{"compound": "ZnIn2SiP4", "space_group": "I-42m", "method": "B3LYP+SOC", "theoretical band gap [eV]": 2.23}
{"compound": "TiInSeS", "space_group": "No. 160", "system": "using the ZrInSeS cell parameters", "method": "PBEsol", "remark": "without LO-TO splitting", "highest zone-center phonon frequency [cm⁻¹]": 317}
{"compound": "MnPd7", "space_group": "Fm-3m", "system": "on the lattice of MnFe7", "method": "WC", "density of states within about 0.2 eV of the Fermi level [states/eV per atom]": 1.170, "spin polarisation near the Fermi level [%]": -0.36, "largest spin moment on one atom [μB]": 3.875}
{"compound": "TiSiO4", "space_group": "No. 186", "method": "r2SCAN", "remark": "doubtful", "hole mass (harmonic mean over directions) [m_e]": 1.875}
{"compound": "TiPSe", "space_group": "Immm", "system": "on the lattice of ZrPSe", "method": "PET-OMat-S (machine-learned potential)", "remark": "without LO-TO splitting", "highest zone-center phonon frequency [cm⁻¹]": 402}
{"compound": "Zn5S2Se3", "space_group": "No. 160", "method": "r2SCAN", "remark": "doubtful", "lattice thermal conductivity along the c axis at 300 K [W/(m K)]": 11.06}
{"compound": "ScTaP2", "space_group": "No. 166", "method": "r2SCAN+SOC", "volume [Å³ per atom]": 17.1}
{"compound": "InAlAsP", "space_group": "Pmmn", "method": "WC", "remark": "doubtful: it includes the strain energy of another functional's geometry", "formation energy [eV per atom]": -0.17}